First-principles data

SrCaN2 (C2/m)
functional: r²SCAN
ΔEf: -0.78 eV per atom

Tl2PbTe2 (R3m)
functional: r2SCAN+rVV10
ΔEf: -0.34 eV per atom

RbMgRu4SiAs3 (I4/mmm)
functional: r²SCAN
ΔEf: -0.52 eV per atom

ScTiBN (Cmcm)
functional: r²SCAN
ΔEf: -1.52 eV per atom

CsBaInSe3 (Cmcm)
functional: PBE
ΔEf: -1.29 eV per atom

LiAlS2 (I-42d)
functional: r2SCANh
ΔEf: -1.45 eV per atom

KAgZnO2 (Cmcm, #63)
functional: HSE06
ΔEf: -0.92 eV per atom

Mo3Mn3B8 (Pmm2)
functional: r²SCAN
ΔEf: -0.44 eV per atom

BeCO3 (beryllium carbonate) (Ama2, #40)
functional: PBE0
ΔEf: -2.01 eV per atom
experimental value: BeCO3 (phase not stated): formation enthalpy -245 kcal/mol (298.15 K)

LiVF5 (C2/c, #15)
functional: r2SCAN+U
ΔEf: -3.08 eV per atom

KLaSiSe4 (P2_1, #4)
functional: r2SCAN+rVV10
ΔEf: -1.50 eV per atom

Zn(OH)F (Pnma)
functional: r²SCAN
ΔEf: -1.79 eV per atom

TaFeB (P-62m)
functional: r²SCAN
ΔEf: -0.56 eV per atom

C28P2OCl6 (P3, #143), spin polarisation off
functional: r2SCAN+rVV10
ΔEf: -0.25 eV per atom

Heusler Ru2FeSn
functional: PBE
ΔEf: 0.01 eV per atom

Ba3FeO5 (I422, #97)
functional: r²SCAN
ΔEf: -2.52 eV per atom

ordered Ba0.5Sr0.5I2 (I4_1/amd, #141)
functional: HSEsol
ΔEf: -1.94 eV per atom

SrPd2Pb2 (I4/mmm, #139)
functional: r²SCAN
ΔEf: -0.52 eV per atom

CeZrAs4 (P2_1/m, #11)
functional: r²SCAN
ΔEf: -1.03 eV per atom

TaNb2ReOs2 (P-3m1, #164)
functional: r²SCAN
ΔEf: -0.29 eV per atom

Rb5Nb4VO15 (P1, #1)
functional: r2SCAN+rVV10
ΔEf: -2.70 eV per atom

CrFe2AlB4 (Pmmm, #47)
functional: PBEsol
ΔEf: -0.44 eV per atom

ScV2B6 (R-3m, #166)
functional: r²SCAN
ΔEf: -0.82 eV per atom

PrLuO3 (Pnma)
functional: r²SCAN
ΔEf: -3.71 eV per atom

K3MnO3Br (P6_3/m, #176)
functional: r²SCAN
ΔEf: -1.94 eV per atom

LiCa2IO6 (R-3, #148)
functional: PBE
ΔEf: -1.79 eV per atom

Ba2Pt3Zn14 (R-3m, #166)
functional: r²SCAN
ΔEf: -0.36 eV per atom

AgFeCl6 (P-1)
functional: r2SCAN+rVV10
ΔEf: -0.76 eV per atom

Ba2Sr2Ta2O9 (P-3m1, #164)
functional: r2SCANh
ΔEf: -3.26 eV per atom

Al2O2ClF (P21/m)
functional: r²SCAN
ΔEf: -3.08 eV per atom

Tl2SrSnS4 (P2_12_12, #18)
functional: r2SCAN+rVV10
ΔEf: -0.99 eV per atom

SrHg (Fd-3m)
functional: r²SCAN
ΔEf: -0.33 eV per atom